Simulation summary

B4C (Cm), interstitial Ni
functional: DD-RSH-CAM
remark: a lower state may be missing; this method missed its lab check on levels
emission width at 300 K (hole capture at charge 0): 0.41 eV

C (Fd-3m), La on C's site
functional: DD-RSH-CAM
remark: not converged with the cell's size; this method missed its lab check on levels
emission width at 300 K (hole capture at charge -1): 0.39 eV

zircon-type hafnium orthosilicate, P_{O} defect
functional: DD-RSH-CAM
remark: this method missed its lab check on levels
emission width at 300 K (hole capture at charge -1): 0.67 eV

monoclinic arsenic(III) selenide (P21/c, no. 14), Cu_{As} defect, 4e Wyckoff site, 3 Se neighbours, mean distance 2.43 Å
functional: HSE06 hybrid DFT
remark: this method missed its lab check on levels
emission width at 300 K (electron capture at charge -1): 0.28 eV

B20 ruthenium monosilicide, Al_{i} defect
functional: HSE06 hybrid DFT
remark: an unsure finite-size correction; a lower state may be missing; a less sure level; this method missed its lab check on levels
emission width at 300 K (electron capture at charge +3): 0.15 eV

ordered In0.125Al0.875N (Cm, no. 8), Ti_{In} defect, alloy with an ordered atomic arrangement
functional: DD-RSH-CAM
remark: this method missed its lab check on levels
emission width at 300 K (hole capture at charge 0): 0.70 eV

monoclinic hafnium dioxide (P21/c, no. 14), Cr_{i} defect
functional: HSE06 hybrid DFT
remark: a lower state may be missing; this method missed its lab check on levels
emission width at 300 K (electron capture at charge +3): 0.77 eV

ordered Hf0.5Zr0.5O2 (Cmmm, no. 65), Al_{i} defect
functional: DD-RSH-CAM
remark: a lower state may be missing; this method missed its lab check on levels
emission width at 300 K (hole capture at charge +2): 0.69 eV

diamond cubic elemental silicon, Er_{Si} defect
functional: DD-RSH-CAM
remark: not converged with the cell's size; a charge may not be stable; this method missed its lab check on levels
emission width at 300 K (electron capture at charge 0): 0.28 eV

beta-carborundum, Gd_{Si} defect
functional: DD-RSH-CAM
remark: this method missed its lab check on levels
emission width at 300 K (electron capture at charge 0): 0.48 eV

wurtzite gallium(III) nitride (P63mc, no. 186), As_{N} defect
functional: DD-RSH-CAM
emission width at 300 K (electron capture at charge +1): 0.46 eV

zinc-blende AlAs (F-43m), Pb on Al's site
functional: DD-RSH-CAM
remark: a lower state may be missing; this method missed its lab check on levels
emission width at 300 K (hole capture at charge 0): 0.26 eV